First-principles data

We ran HSE06 on LaMoO4 (space group C2/c) and found that its optical dielectric constant is 4.62, its optical refractive index is 2.15, its birefringence Δn is 0.123, its R (below Eg) is 0.133 and its electronic part of the polarisability (αel) is 10.8 Å³ per formula unit.
When V2C (space group Pbcn) is calculated with r2SCAN, the formation energy per atom is -0.56 eV/atom. Experimentally, V2C (phase not stated) has a formation enthalpy of -147.5 kJ/mol (298 K).
We ran r2SCAN on delta-AlHO2 (space group Pmn2_1, orthorhombic) and found that its specific heat at constant volume at 298 K is 0.848 kJ/(kg K).
When apatite-type BrCa5O12P3 is calculated with r2SCAN, the root-mean-square displacement of Ca along one axis at 298 K is 0.092 Å, the root-mean-square displacement of P along one axis at 298 K is 0.073 Å, the root-mean-square displacement of O along one axis at 298 K is 0.104 Å and the root-mean-square displacement of Br along one axis at 298 K is 0.110 Å.